Calculated properties

| compound | space group | functional | calculated band gap E_g [eV] | experimental value |
|---|---|---|---|---|
| Ge3Pb2C3 | P-6m2 | DFT (LDA) | 0.00 | - |
| post-perovskite Al2O3 | - | DFT-HSE06 | 6.54 | Al2O3 (phase not stated): band gap = 8.7 eV |